crystal  case  functional  remark  result
hydroxylated monoclinic HfO2(-111), with 2.3 terminal OH and 2.3 bridging OH per nm²  N atom (in C6H18N3Sn; bonded to 2 C and Sn, and to Hf of the surface; one of 2 alike) of the adsorbed product of the step O-H* + Sn(NMe2)4 → O-Sn(NMe2)3* + HNMe2, coverage 0.76 per nm²  HSE06 ΔSCF on r2SCAN+rVV10 geometries  its lab check passed, but had no case like this; the product may have lower forms  core-level N 1s binding energy (from the vacuum level of the adsorbate-free surface, calibrated to one measured line) 403.56 eV
β-Si3N4(0001) with 6.0 F and 6.0 NH per nm²  surface N atom (bonded to H and Si, and to O of the adsorbate; 1.2 Å below the adsorbate-free surface's top heavy atom) beside adsorbed atomic O, coverage 0.67 per nm²  PBEsol ΔSCF on r2SCAN+rVV10 geometries  its lab check passed, but had no case like this; a bond of the surface opens  core-level N 1s binding energy (from the vacuum level of the adsorbate-free surface, calibrated to one measured line) 405.01 eV; core-level N 1s binding-energy shift (relative to the substrate's own line) 2.21 eV